DFT results

lone Sr atom on a substrate-free pristine 1T-PtS2 single layer (as adsorbed) was studied in r2SCAN+rVV10, where its net Bader charge of Sr equals 1.55 e, its Hirshfeld-partitioned spin magnetization on Sr equals 0.00 μB, its net magnetic moment (spin) equals 0 μB, its d_min(Sr–S) equals 2.67 Å and its d_min(Sr–Pt) equals 3.32 Å.
Within DFT (r2SCAN), an ordered alloy with Sn on 1 of 8 Si sites in Si in Fd-3m (neutral Si7Sn cell of symmetry P-43m, in tension along [111], other stresses relaxed) is found to have a length of the most stretched Si–Si bond at 12.5% tensile strain of 2.641 Å, a length of the most stretched Si–Si bond at 15% tensile strain of 2.716 Å, a length of the most stretched Si–Si bond at 17.5% tensile strain of 2.801 Å, a length of the most stretched Si–Si bond at 20% tensile strain of 2.895 Å and a length of the most stretched Si–Si bond at 22.5% tensile strain of 2.995 Å.
The band of the antisymmetric C-H stretch of CH3 bonded to Si (4 modes per cell) at the reacting site after the step N-H* + SiMe3(NMe2) → N-SiMe2(NMe2)* + CH4 on β-Si3N4(0001) (NH2: 6.0 nm⁻², NH: 6.0 nm⁻²) (1.5 nm² per periodic cell) was studied in rev-vdW-DF2 (remark: such values missed their lab check in r2SCAN+rVV10; the product may have lower forms), where its intensity-weighted ⟨ν̃_harm⟩ equals 3003 cm^-1.
The reaction Ru(tmm)(CO)3 → C7H5O3Ru* + H* (by C-H scission; Ru(tmm)(CO)3 = tricarbonyl(trimethylenemethane)ruthenium) at a full inhibitor layer of acetic acid (bound by AcOH → C2H3O2* + ½ H2; 7.4 per nm²), less one molecule per cell, on W(110) (clean surface) (1.48 nm² surface unit cell, gas-phase pressure of 10 Pa) was studied in transition-state theory on r2SCAN+rVV10 (remark: not checked against measurements; a lower path may exist; assumes that the H is carried off; with estimated vibrations), where its log10 of the net rate per site in s⁻¹ at 150 °C, ignoring competing reactions equals -32.6, its log10 of the net rate per site in s⁻¹ at 250 °C, ignoring competing reactions equals -27.0 and its log10 of the net rate per site in s⁻¹ at 350 °C, ignoring competing reactions equals -23.2.
Within r2SCAN+rVV10, an inhibitor layer of butanoic acid (bound by nPrCOOH → C4H7O2* + ½ H2) on clean TiN(100) surface (in-plane cell area 1.78 nm²) (remark: this method missed its lab check on layers' densities and losses; its electronic state is in doubt) is found to have a stepwise reaction energy per added molecule for a coverage increase from 3.9 to 4.5 molecules/nm² of -2.48 eV, a stepwise reaction energy per added molecule for a coverage increase from 4.5 to 5 molecules/nm² of -2.69 eV, a stepwise reaction energy per added molecule for a coverage increase from 5 to 5.6 molecules/nm² of -2.23 eV and a stepwise reaction energy per added molecule for a coverage increase from 5.6 to 6.2 molecules/nm² of 0.61 eV.
the aqueous cleavage of the Si-C bond of Si(OH)3-CH2Cl (a cluster model of a low-k film, as made or after a plasma) by F⁻ (3 further explicit waters, etchant at 1 mol/L, associative path) was studied in LC-ωPBE-D3(BJ)/SMD//B3LYP-D4 (remark: this method missed its lab check; the change with temperature is unreliable), where its base-10 logarithm of the per-bond Eyring rate in s⁻¹ at 80 °C and an etchant concentration of 1 mol L⁻¹ equals -10.5.
Within HSE06 on r2SCAN geometries, a Zn atom (bonded to 4 O; 3.24 Å from the defect) at interstitial H (charge -1; as H on metal; nearest metals In at 1.9 Å, In at 1.9 Å, In at 3.1 Å, Zn at 3.1 Å and Zn at 3.2 Å) in amorphous oxide of In and Zn in the atomic ratio 1:2 (remark: such values missed their lab check; a learned potential made the glass; usually not the lowest form at this charge) is found to have a ⁶⁷Zn quadrupolar coupling constant C_Q of -19.5 MHz.
Within CCSD(T)//ωB97X-D3(BJ), gaseous Mo(CO)(NO) (name: carbonyl(nitrosyl)molybdenum) (remark: not checked against measurements; spin-contaminated; not a one-electron transition, so may not be a spectrum's first strong band) is found to have an anion vertical detachment energy of 1.47 eV.